Crystal  Symmetry  System  Method  Remark  Result
Co5PtCu  I4mm  [110], [001] shear strain component = +0.75%  HSE12  doubtful: the cells may be in different spin or electronic states, so their differences needn't come from the stated change  density of electronic states g(E) within roughly 0.2 eV on either side of the Fermi level 0.254 states/eV per atom; spin polarization around the Fermi energy -19.56 %; highest spin moment of any atom 2.313 μ_B
La3Ni2  I4/mmm  -  HSE06  -  calculated E_gap 0.00 eV
CSe2  P42/mnm  -  rVV10  doubtful  me* 0.79 m_0
Ir2Ni2Ge3Si  Pm  +3% biaxial strain in the (010) plane  WC  -  density of electronic states g(E) within roughly 0.2 eV on either side of the Fermi level 0.405 states/eV per atom
BaSrCu3O5  C2/m  C2/m order with 80% unlike pairs  r²SCAN  -  enthalpy of formation -1.66 eV/atom
MoFeB2  Pnma  -  SevenNet-l3i5 (machine-learned potential)  -  lowest Γ-point phonon frequency excluding acoustic modes (imaginary reported as negative) 78.28 1/cm
Mg6MnAs2  P3  -  r²SCAN  -  calculated E_gap 0.00 eV
Hf2Sn2C3O  R-3m  pressurized to 15 GPa  r²SCAN  -  unit-cell parameter a 3.262 Å; length of lattice vector c 32.02 Å; density ρ 10.91 g cm⁻³; mean distance to the closest neighbouring atom 2.251 Å; Sn-site bond length averaged over the 6 nearest neighbours 2.303 Å